DFT results

Q: What does r2SCAN+rVV10 give for rhombohedral germanium telluride (11-20) covered by hexagonal cobalt(0001)?
A: The smallest cross-interface atomic separation is 2.27 angstrom and the interface dipole Δ is 0.614 eV.

Task: estimate the r2SCAN+rVV10 result for zinc oxide (0001)A covered by indium(101).
Answer: smallest cross-interface atomic separation 2.17 angstrom and interface dipole Δ 0.454 eV

Task: estimate the r2SCAN+rVV10 result for gallium arsenide (110) covered by scandium monogermanide (010).
Answer: smallest cross-interface atomic separation 2.62 angstrom and interface dipole Δ -1.87 eV

Q: What does r2SCAN+rVV10 give for sodium peroxide (10-10) covered by copper(110)?
A: The smallest cross-interface atomic separation is 1.94 angstrom and the interface dipole Δ is 2.38 eV.

Q: What does r2SCAN+rVV10 give for Pm-3m AuZn(100) on Fm-3m BaS(100)?
A: The smallest cross-interface atomic separation is 2.62 angstrom and the interface dipole Δ is 2.24 eV.

Task: estimate the r2SCAN+rVV10 result for Pm-3m HfRu(110) on Fd-3m Ge(110).
Answer: smallest cross-interface atomic separation 2.51 angstrom and interface dipole Δ -0.191 eV

Task: estimate the r2SCAN+rVV10 result for barium orthovanadate (0001) covered by antimony(0001).
Answer: smallest cross-interface atomic separation 3.59 angstrom and interface dipole Δ 0.555 eV

Task: estimate the r2SCAN+rVV10 result for CdZnTe2(100) [zincblende (110)] covered by LaZn(110).
Answer: smallest cross-interface atomic separation 2.59 angstrom and interface dipole Δ -1.09 eV

Task: estimate the r2SCAN+rVV10 result for sodium iodide (110) covered by bismuth(01-12).
Answer: smallest cross-interface atomic separation 3.52 angstrom and interface dipole Δ 0.145 eV

Q: What does r2SCAN+rVV10 give for P63/mmc C(0001) on Fm-3m HfO2(111)?
A: The smallest cross-interface atomic separation is 3.02 angstrom and the interface dipole Δ is -0.290 eV.

Q: What does r2SCAN+rVV10 give for copper tantalum sulfide (110) covered by tetragonal molybdenum dioxide (101)?
A: The smallest cross-interface atomic separation is 1.87 angstrom and the interface dipole Δ is -0.446 eV.

Q: What does r2SCAN+rVV10 give for C2/m TaSb2(10-1) on I4/mmm Ca4As2O(001)?
A: The smallest cross-interface atomic separation is 2.67 angstrom and the interface dipole Δ is 1.74 eV.

Q: What does r2SCAN+rVV10 give for nickel tungstate (010) covered by bismuth(01-12)?
A: The smallest cross-interface atomic separation is 3.26 angstrom and the interface dipole Δ is -0.785 eV.

Task: estimate the r2SCAN+rVV10 result for Pmmn Cu3Sn(001) on F-43m ZnSe(100).
Answer: smallest cross-interface atomic separation 2.43 angstrom and interface dipole Δ -0.242 eV

Task: estimate the r2SCAN+rVV10 result for rhombohedral lanthanum aluminate (01-12) covered by NbGa3(001).
Answer: smallest cross-interface atomic separation 1.97 angstrom

Q: What does r2SCAN+rVV10 give for yttrium pyrogermanate (001) covered by tantalum(100)?
A: The smallest cross-interface atomic separation is 1.82 angstrom.